Simulation summary

Formula & Case & Method & Remark & ΔE$_{B}$(O 1s, initial state) with respect to the pristine-film O average [eV] & O 1s binding energy shift in the initial-state approximation, relative to the same atom without the defect [eV] \\
\hline
a-InGaZnO$_{4}$ at a low density of 5.24 g/cm³ & O atom (bonded to 2 In and 1 Zn; 3.64 Å from the defect) at interstitial H (charge -1; as a hydroxyl; nearest metals Ga at 2.4 Å, Zn at 2.5 Å, Ga at 3.1 Å, Ga at 3.6 Å and Zn at 3.6 Å) & DFT (r2SCAN) & not checked against measurements; a learned potential made the glass; it may ionize in a larger cell; metals trap two of the electrons, and in HSE06 such forms are almost never as stable as charge +1; includes a lasting rearrangement of the glass; without the cell's charged background, about 0.2 eV higher per unit of positive charge; with the core hole its sign may differ & -0.10 & -0.29 \\